Computed values

formula	symmetry	case	functional	remark	surface energy [J/m²]
LaZnAs2 (100)	P4/nmm	d_slab = 6.1 Å	rev-vdW-DF2	doubtful: it includes the strain energy of another functional's geometry	0.84